Simulation summary

Crystal & Space group & System & Functional & Remark & Result \\
\hline
AuSnSb2 & I-42d & (110) face, 9.0 Å film & r2SCAN & - & ionisation energy 4.61 eV \\
Na2TiO3 & - & (001) film, about 8 Å thick, with K for the outermost Na & optB86b-vdW & - & ionisation energy 4.19 eV \\
Pd2Si & P31m & Mn substitutional on Pd (MnPd) (11-fold site), 1 in 18 & HSE06 & - & mean density of states in a window of roughly ±0.4 eV centred on E_F 0.145 states/eV per atom; spin polarization near the Fermi level -16.90 %; total spin magnetic moment of the cell 4.547 Bohr magnetons; largest on-site spin moment 4.399 Bohr magnetons \\
Sn2Ge2Si3 & P1 & neutral vacancy on the Sn sublattice (VSn) (next to 4 Si), 28-atom cell & PBEsol & doubtful: a label or description may not fit the structure that was computed & average outward movement of the atoms coordinating the defect site -0.766 Å \\
Ir5RhAl6 & Cmmm & (010) face, 19.0 Å film & HSE06 & - & mean density of states in a window of roughly ±0.2 eV centred on E_F 0.179 states/eV per atom \\
Mo4W5Ir3Pt3Al9 & P1 & - & PET-OMAD-S (machine-learned potential) & - & compression modulus 218 GPa \\
P2S3 & Pmn21 & nanosheet, 2 layers & HSE06+D3 & - & computed E_g 3.47 eV \\
Be2Zn3Se5 & R3m & (11-20) face, 7.7 Å film & MACE-MPA-0 (machine-learned potential) & - & surface energy per unit area 0.27 J/m^2 \\
Mn2CrGeN & I4/mcm & (100) face, 10.3 Å film & r2SCAN & doubtful & work function 3.52 eV \\
V2W3CN4 & P3m1 & neutral N vacancy (site 4 of 4), 40-atom cell & r2SCAN & - & average outward movement of the atoms coordinating the defect site -0.013 Å; maximum host-atom displacement Δr_max 0.063 Å \\
Sn5Ge3O8 & Pmm2 & - & r²SCAN+rVV10 & - & computed max. energy gap near E_F 0.348 eV; computed highest occupied to lowest unoccupied eigenvalue gap 0.348 eV \\
Zn2GeO4 & I41/amd & Ga substitutional on Ge (GaGe), 1 in 4 & r2SCAN & - & total spin magnetic moment of the cell 1 Bohr magnetons; largest on-site spin moment 0.105 Bohr magnetons \\
CaYCuSTe2 & Cmcm & - & HSE06 & - & computed max. energy gap near E_F 1.221 eV; computed highest occupied to lowest unoccupied eigenvalue gap 1.221 eV \\
La3Bi7 & Cmmm & (100) face, 9.7 Å film & HISS & - & computed E_g 0.00 eV \\
WRhPt & Imm2 & (100) face, 5.5 Å film & PBEsol & - & work function 4.76 eV \\
Sr4PtPd5P6 & Immm & neutral P self-interstitial (P_i), 32-atom cell & HSE06 & - & mean density of states in a window of roughly ±0.4 eV centred on E_F 0.226 states/eV per atom \\